Computed values

Q: What does DFT-LDA give for a neutral missing Ni atom (V_Ni) in Ni2 Si3 Ti3 in Cmcm (48-atom cell)?
A: The density of states within about 0.4 eV of the Fermi level is 0.687 states/eV per atom.